Calculated properties

Calculations on Hf2RuRh (P4/mmm, tetragonal) (1/1 SL) with PBEsol yield an E_f of -0.80 eV atom⁻¹. Calculations on Mn4Al2InGa (P4/mmm) (1 + 1 superlattice) with PET-OMat-S (machine-learned potential) yield an E_f of -0.10 eV atom⁻¹. With SevenNet-l3i5 (machine-learned potential), we obtain for ScRuGa (Imma, orthorhombic) an E_f of -0.61 eV atom⁻¹. Calculations on NbPt3 (I4/mmm) with PBEsol yield an E_f of -0.68 eV atom⁻¹. With WC, we obtain for NbPtSe3Te (P3m1, trigonal) (remark: doubtful: it includes the strain energy of another functional's geometry) an E_f of -0.50 eV atom⁻¹. Calculations on CrRu5 (P4/mmm, tetragonal) with PBEsol yield an E_f of 0.13 eV atom⁻¹. Calculations on VPd2 (Immm, orthorhombic) with vdW-DF3-opt2 yield an E_f of -0.29 eV atom⁻¹. With LDA, we obtain for Cu3FeSe4 (P-43m, cubic) an E_f of -0.18 eV atom⁻¹. Calculations on BaGaSb (P3m1, trigonal) with HSE06 yield an E_f of -0.79 eV atom⁻¹. Calculations on AlB2 (P6/mmm, hexagonal) with PBEsol yield an E_f of -0.07 eV atom⁻¹. When it is measured, the formation enthalpy is -16 kcal/mol (298 K). With HSE06, we obtain for RbScSeS (Pm, monoclinic) (3/3 SL) an E_f of -1.85 eV atom⁻¹. Calculations on Pd2Pt2NiCu3 (P4mm) (1 + 1 superlattice) with PBEsol yield an E_f of -0.08 eV atom⁻¹. With PET-OMat-S (machine-learned potential), we obtain for K2InGaS4 (C2) (1 + 1 superlattice) an E_f of -0.95 eV atom⁻¹. With r2SCAN, we obtain for Cu2CdGeSe2S2 (Fmm2, orthorhombic) (1/1 SL) an E_f of -0.47 eV atom⁻¹. Calculations on Hf2C (P-3m1, trigonal) with PET-OMAD-S (machine-learned potential) yield an E_f of -0.73 eV atom⁻¹. With HSE06, we obtain for ZrCd6 (Fm-3m, cubic) an E_f of 0.00 eV atom⁻¹.